First-principles data

| Crystal | Case | Theory | Remark | ⁷³Ge isotropic HF parameter a [MHz] | Anisotropic ⁷³Ge hyperfine coupling constant b (A∥ = a + 2b) [MHz] |
|---|---|---|---|---|---|
| Ge | As-vacancy complex (V_Ge–As_Ge), at the measured lattice, charge -2, spin 1/2, about Cs symmetry, nucleus: Ge with 4 Ge at 2.45 to 2.49 Å, 4.32 Å from the atom with the most spin, mean of 2 alike | PBEsol on HSE06 geometries | probably depends on the cell's size; sensitive to the k-mesh; the isotropic part lacks core polarization | -6.76 | -1.76 |